[r²SCAN+rVV10] a free-standing (011) film of 8 cation layers cut from monoclinic (P21/c) ZrO2, with 3 × (O added as a peroxide) on each face per 38 Å² cell (remark: not checked against measurements): mean metal–ligand bond distance ⟨d⟩ in metal layer 1 numbered from the surface and averaged over the two faces = 2.157 Å, mean metal–ligand bond distance ⟨d⟩ in metal layer 2 numbered from the surface and averaged over the two faces = 2.156 Å, mean metal–ligand bond distance ⟨d⟩ in metal layer 3 numbered from the surface and averaged over the two faces = 2.150 Å, mean metal–ligand bond distance ⟨d⟩ in metal layer 4 numbered from the surface and averaged over the two faces = 2.140 Å
[r²SCAN+rVV10] unsupported (100) nanosheet comprising 6 cationic layers of antipolar Pbca-HfO2, 2 adsorbed HF per face per 26 Å² surface unit cell, indices based on a 10.0 × 5.2 × 5.0 Å unit cell (remark: not checked against measurements): mean metal–ligand bond distance ⟨d⟩ in metal layer 1 numbered from the surface and averaged over the two faces = 2.102 Å, mean metal–ligand bond distance ⟨d⟩ in metal layer 2 numbered from the surface and averaged over the two faces = 2.133 Å, mean metal–ligand bond distance ⟨d⟩ in metal layer 3 numbered from the surface and averaged over the two faces = 2.132 Å